Simulation summary

Sc<sub>6</sub>AsP<sub>2</sub>Sb<sub>2</sub>Bi (space group No. 12) was studied in SCAN (remark: doubtful: it includes the strain energy of another functional's geometry), where its formation energy per atom equals -1.27 eV per atom.
An In<sub>Mn</sub> center in TlCuMnSe<sub>2</sub> (space group No. 119) (1 in 5) was studied in GAM (remark: not the ground state), where its net magnetic moment of the simulation cell (spin only) equals 19.07 μ_B and its max. atomic spin moment m<sub>s</sub> equals 4.242 μ_B.
Sr<sub>3</sub>Ca<sub>3</sub>V<sub>4</sub>O<sub>14</sub> (space group No. 65) was studied in DFT (PBEsol) (remark: doubtful: the cell and its end members may not have kept one structure), where its mixing energy relative to Sr<sub>3</sub>V<sub>2</sub>O<sub>7</sub> and Ca<sub>3</sub>V<sub>2</sub>O<sub>7</sub> in the I4/mmm structure equals 8.250 meV per atom.
Cd substituting for Mg in MgYNiCu (space group F-43m) (1 in 8) was studied in SOGGA, where its mean density of states in a window of roughly ±0.4 eV centred on E<sub>F</sub> equals 0.665 states/eV per atom.
Within DFT-LDA, a neutral Va<sub>S</sub> center (site 4 of 4) in Zn<sub>2</sub>SSe (space group No. 6) (32-atom cell, from the pure elements) (remark: doubtful: it includes the strain energy of another functional's geometry) is found to have a ΔE<sub>f</sub> of 4.25 eV.
Within r2SCAN+SOC, the (101) surface of SrRh<sub>2</sub>Sn<sub>2</sub> (space group No. 139) (8.2 Å film) is found to have a work function Φ of 4.07 eV.
Within DFT (PBEsol), MgPb<sub>4</sub>S<sub>4</sub>Se (space group No. 12) is found to have a softest optical mode frequency at q = 0 (negative if unstable) of 43.10 1/cm.
Ta substituting for As in Ag3AsO4 (space group P-43n) (25% Ta) was studied in HSEsol, where its mean density of states in a window of roughly ±0.4 eV centred on E<sub>F</sub> equals 0.003 states/eV per atom.
A neutral Sn interstitial in Sn2SiGe2 (space group P1) (30-atom cell) was studied in TM, where its mean density of states in a window of roughly ±0.4 eV centred on E<sub>F</sub> equals 0.185 states/eV per atom.
A Ti<sub>Au</sub> center in auricupride (AuCu<sub>3</sub>) (1 in 8) was studied in r2SCAN meta-GGA, where its mean density of states in a window of roughly ±0.4 eV centred on E<sub>F</sub> equals 0.358 states/eV per atom.
Within MACE-MPA-0 (machine-learned potential), TaNbMo2 (space group Cmm2) is found to have a Voigt–Reuss–Hill shear modulus of 80.62 GPa, a polycrystalline Young's modulus (Hill) of 219.2 GPa, a ν<sub>VRH</sub> of 0.360, an isotropic aggregate V<sub>P</sub> of 5.677 km s⁻¹, a transverse elastic wave velocity in the polycrystal of 2.658 km s⁻¹ and a Debye temperature derived from elastic moduli of 346.9 K.
Within HISS, the (10-10) surface of K<sub>5</sub>LiSb<sub>2</sub> (space group No. 166) (8.6 Å film) (remark: doubtful: it includes the strain energy of another functional's geometry) is found to have an E<sub>surf</sub> of 0.35 J/m^2.